TcNb3 (#225), (2 1 1)-oriented surface by r²SCAN => specific surface energy 2.8 J/m^2
PaIr3 (Pm-3m), (211) surface by r²SCAN => specific surface energy 2.6 J/m^2
VTaO5 (#62), (0 1 1)-oriented surface by r²SCAN => specific surface energy 0.7 J/m^2
Hf3SiC (#63), (0 1 1)-oriented surface by r²SCAN => specific surface energy 2.2 J/m^2
AlNbRu2 (#225), (2 1 1)-oriented surface by r2SCAN+rVV10 => specific surface energy 3.5 J/m^2
defect chalcopyrite zinc indium selenide, (1 0 1)-oriented surface by r²SCAN => specific surface energy 0.5 J/m^2
LaB5C (#99), (1 1 1)-oriented surface by r²SCAN => specific surface energy 0.9 J/m^2
Y7ScV8O32 (I-4), (100) surface by r²SCAN (remark: perhaps lowered by a distortion) => specific surface energy 1.5 J/m^2